Computed values

Within r2SCAN+SOC, a gold-on-palladium substitution in orthorhombic Pd2B (space group #58) (1-in-16 replacement) is found to have a N(E) within ~0.4 eV of E_F of 0.250 states/eV per atom. Within HSE06, As substituting for Si in Zr3SiC (space group Cmcm) (25% As) is found to have a N(E) within ~0.4 eV of E_F of 0.409 states/eV per atom. Zr substituting for Ta in TiTaV2Ge2 (space group P4mm) (1 in 4) was studied in GGA-PBEsol, where its N(E) within ~0.4 eV of E_F equals 0.521 states/eV per atom. orthorhombic CoAl2TeO8 (space group #65) was studied in GGA-PBEsol, where its N(E) within ~0.4 eV of E_F equals 0.195 states/eV per atom, its electron spin polarization in an energy window around E_F equals -66.81 % and its largest on-site spin moment equals 0.607 μB. Nb substituting for Zr in YSc2ZrSb2 (space group I4mm) (1 in 5) was studied in r2SCAN-L, where its N(E) within ~0.4 eV of E_F equals 1.020 states/eV per atom. As substituting for Ge (site 2 of 3) in IrGe4 (space group P3121) (1 in 24) was studied in r²SCAN, where its N(E) within ~0.4 eV of E_F equals 0.190 states/eV per atom. A titanium-on-scandium substitution (next to 4 Pt and 4 Rh) in tetragonal Sc3Rh2Pt (space group #123) (with 3.7% titanium) was studied in HSE06, where its N(E) within ~0.4 eV of E_F equals 0.377 states/eV per atom. Within optB88-vdW, a neutral Ru-on-Hf antisite in HfRuRhIn (space group F-43m) (32-atom cell) (remark: doubtful: the average over energy may be far from the value at the Fermi level itself, and can even change the other way) is found to have a N(E) within ~0.4 eV of E_F of 0.425 states/eV per atom. A cadmium-on-zinc substitution (site 2 of 2) in hexagonal Cu13Zn3 (space group #187) (1-in-9 replacement) was studied in GGA-PBEsol, where its N(E) within ~0.4 eV of E_F equals 0.286 states/eV per atom. Within HISS, a rhodium-on-cobalt substitution (next to 6 Co, 5 Ni and 1 Pd) in monoclinic Co3PdNi4 (space group #6) (1-in-12 replacement) (remark: doubtful: the cells may be in different spin or electronic states, so their differences needn't come from the stated change) is found to have a N(E) within ~0.4 eV of E_F of 0.263 states/eV per atom, an electron spin polarization in an energy window around E_F of -19.99 %, a net magnetic moment of the simulation cell (spin only) of 37.77 μB and a largest on-site spin moment of 2.288 μB. Within r2SCAN-L, TaRhCu4 (space group F-43m) is found to have a N(E) within ~0.4 eV of E_F of 0.404 states/eV per atom. A lanthanum-on-yttrium substitution (site 1 of 2) in hexagonal YPtAs (space group #194) (1-in-12 replacement) was studied in HSE12s, where its N(E) within ~0.4 eV of E_F equals 0.208 states/eV per atom.